We ran r2SCAN on cubic VSrO<sub>3</sub>(110) (space group #221) and found that its workfunction is 4.14 eV.
When AlNiLu<sub>2</sub>(110) (space group #225) is calculated with r2SCAN, the workfunction is 3.63 eV.
We ran r2SCAN on TaSb<sub>2</sub>(20-1) (space group #12) and found that its workfunction is 4.83 eV.
When the (0001) surface of In2Ti4N5 (space group R-3m) is calculated with r2SCAN, the workfunction is 3.24 eV.
We ran PBEsol on the (10-11) surface of LaPdPt2 (space group R-3m) and found that its workfunction is 3.24 eV.
When Hf<sub>2</sub>CO(100) (space group #227) is calculated with r2SCAN, the workfunction is 2.13 eV.
When Pt<sub>2</sub>NiMo<sub>3</sub>(111) (space group #65) is calculated with r2SCAN, the workfunction is 4.34 eV.
We ran r2SCAN on Nb<sub>2</sub>TaB<sub>4</sub>(170) (space group #71) and found that its workfunction is 4.09 eV.